Simulation summary

Ba3ZrTi2O9 [Cmm2], +1.6% biaxial strain in the (100) plane, other dimensions held by GGA-PBEsol -> mean electron mass 0.64 electron masses
Pb₇S₄Se₃ [R-3m] by GGA-PBE (remark: doubtful) -> mean electron mass 0.14 electron masses
Cs₄MgAs₂Cl₁₂ [R-3m], -0.5% biaxial strain parallel to (10-10) by GGA-PBEsol (remark: doubtful) -> mean electron mass 0.53 electron masses
orthorhombic calcium titanium oxide, -1% biaxial strain parallel to (001) by r²SCAN -> mean electron mass 0.79 electron masses
Al2SbAs [P-4m2] by GGA-PBEsol -> mean electron mass 0.13 electron masses
Sc₃AlO₆ [R3] by GGA-PBE (remark: doubtful) -> mean electron mass 2.67 electron masses
CuC₅N₃H₄S [P2₁], +0.5% biaxial strain parallel to (001) by PBE+D3(BJ) -> mean electron mass 5.46 electron masses
YLuO₃ [R32] by r2SCAN+rVV10 -> mean electron mass 0.46 electron masses